Simulation summary

InBN₂ (P4̄m2, No. 115) | hybrid DFT (HSE06) | computed band gap: 1.99 eV
Fr2NbOF5 (I4mm), -4.5% uniaxial strain along [100], other dimensions held | r2SCAN+rVV10 | computed band gap: 4.87 eV
InAl₂SbAs₂ (P3m1, No. 156) | DFT-PBEsol | computed band gap: 0.28 eV
Ba4PtP (P2/m) | hybrid DFT (HSE06) | computed band gap: 0.00 eV
ordered RhCd₀.₅Hg₁.₅ (Cmmm, No. 65), under uniaxial strain of +3% in the [010] direction, other dimensions fixed | SCAN | computed band gap: 0.00 eV
ordered Cd₀.₂₅Mg₀.₇₅S (R3m, No. 160), at p = 0.5 GPa | hybrid DFT (HSE06) | computed band gap: 3.34 eV
ordered In₀.₇₅Al₀.₂₅P₀.₅As₀.₅ (Amm2, No. 38) | hybrid DFT (HSE06) | computed band gap: 1.29 eV
YAlSn (P6̄m2, No. 187), constrained to the LaAlSn lattice | SCAN | computed band gap: 0.00 eV
H₂As₂ZrO₆ (P3̄m1, No. 164) | r2SCANh | computed band gap: 5.78 eV
SrMgAu2Al2 (P-3m1) | HSEsol+SOC | computed band gap: 0.00 eV
ordered Hf₀.₇₅Ti₀.₂₅P (P3m1, No. 156), at p = 2.5 GPa | DFT-PBEsol | computed band gap: 0.00 eV
ordered MgHf₀.₅Zr₀.₅Pt₂ (P4/mmm, No. 123) | HSEsol+SOC | computed band gap: 0.00 eV
BaZnTe₂O₇ (Ama2, No. 40), biaxially strained by -3% in the (001) plane, cell otherwise fixed | DFT-PBEsol | computed band gap: 1.88 eV
ordered In₀.₆Ga₀.₄As₀.₈Sb₀.₂ (R3m, No. 160), biaxially strained by +2% in the (0001) plane, cell otherwise fixed | hybrid DFT (HSE06) | computed band gap: 0.00 eV
InGa₅P₃Sb₃ (P3m1, No. 156) | r2SCAN+SOC | computed band gap: 0.00 eV
NdSF (Cmme, No. 67) | B1WC | computed band gap: 2.21 eV; vs lab value: NdSF (tetragonal, PbFCl type, P4/nmm): optical gap 2.6 eV (diffuse reflectance)
MgBe2SeS2 (Cc), +2.4% uniaxial strain along [001] | PBE0-1/3+SOC | computed band gap: 5.08 eV
AgCuAl₂Te₄ (I4̄2m, No. 121) | hybrid DFT (HSE06) | computed band gap: 1.47 eV
In4GaAs3Sb2 (R3m), at 6 GPa | HSE12s | computed band gap: 0.00 eV
Ag₄Cd (Immm, No. 71) | hybrid DFT (HSE06) | computed band gap: 0.00 eV
HfSiC₂ (P6₃mc, No. 186) | DFT-PBEsol | computed band gap: 1.00 eV
BaIr (R3̄m, No. 166), at p = 4 GPa | r2SCAN+SOC | computed band gap: 0.00 eV
Bi₆WO₁₂ (R3̄, No. 148) | DFT (r2SCAN) | computed band gap: 2.71 eV
NiGaP (F-43m) | HSEsol | computed band gap: 0.00 eV